Computed values

With r²SCAN with HSE06 band edges, we obtain for an O-on-P substitution in ordered In0.5Al0.5P (P-4m2) (under the most favourable growth conditions for the dopant, Δμ_O = -5.02 eV and Δμ_P = -0.76 eV relative to the elemental phases) (remark: not checked against measurements) a formation energy (charge +1, Fermi level at VBM) of 1.79 eV, a formation energy (charge 0, Fermi level at VBM) of 2.92 eV, a formation energy (charge -1, Fermi level at VBM) of 3.87 eV and a midgap formation energy of 2.74 eV. With r²SCAN+rVV10 with HSE06 band edges, we obtain for Rh on Al's site in GaAlSb2 (P-4m2) (an ordered alloy, in the growth that favours it most, with chemical potentials relative to the elements of -1.83 eV for Rh and -0.48 eV for Al) (remark: a lower state may be missing; not checked against measurements) a formation energy (charge +1, Fermi level at VBM) of 2.62 eV, a formation energy (charge 0, Fermi level at VBM) of 3.03 eV and a midgap formation energy of 3.03 eV. With r²SCAN with HSE06 band edges, we obtain for a Sn-on-S substitution in zinc-blende ZnS (F-43m) (under the most favourable growth conditions for the dopant, Δμ_Sn = 0 eV and Δμ_S = -1.97 eV relative to the elemental phases) (remark: an unsure finite-size correction; not checked against measurements) a formation energy (charge +4, Fermi level at VBM) of -0.32 eV and a formation energy (charge +3, Fermi level at VBM) of 0.22 eV. With HSE06, we obtain for an Au-on-Ge substitution in hexagonal germanium dioxide (atoms exchanged with reservoirs of the pure elements) (remark: not checked against measurements) a formation energy (charge -3, Fermi level at VBM) of 21.65 eV. Calculations on interstitial Cu in rock-salt PbSe (Fm-3m) (in the growth that favours it most, with chemical potentials relative to the elements of 0 eV for Cu) with r²SCAN+rVV10 with HSE06 band edges + a hydrogenic model with r²SCAN's band mass (remark: a lower state may be missing; not checked against measurements) yield a formation energy (charge 0, Fermi level at VBM) of 1.23 eV. Calculations on a C-on-P substitution in ordered In0.25Al0.75P (P-43m) (ordered alloy, under the most favorable growth conditions for the defect, Δμ_C = 0 eV and Δμ_P = -0.76 eV relative to the elemental phases) with r²SCAN with HSE06 band edges (remark: not checked against measurements) yield a formation energy (charge -1, Fermi level at VBM) of 2.79 eV and a midgap formation energy of 1.59 eV. With r²SCAN with HSE06 band edges, we obtain for the Si interstitial in ordered In0.25Al0.75As (P-43m) (ordered alloy, under the most favorable growth conditions for the defect, Δμ_Si = 0 eV relative to the elemental phase) (remark: a lower state may be missing; the guest may have taken a host atom's site; an unsure finite-size correction; not checked against measurements) a formation energy (charge +4, Fermi level at VBM) of 1.23 eV. With r²SCAN with HSE06 band edges, we obtain for a Gd-on-Sc substitution in ordered Sc0.125Al0.875N (Cm) (ordered alloy, under the most favorable growth conditions for the defect, Δμ_Gd = -2.62 eV and Δμ_Sc = -3.33 eV relative to the elemental phases) (remark: the host itself is unstable; the chemical potentials are unsure; the guest's 4f shell is frozen; not checked against measurements) a formation energy (charge 0, Fermi level at VBM) of 1.28 eV, a formation energy (charge -1, Fermi level at VBM) of 6.84 eV, a formation energy (charge -2, Fermi level at VBM) of 12.64 eV and a midgap formation energy of 1.28 eV.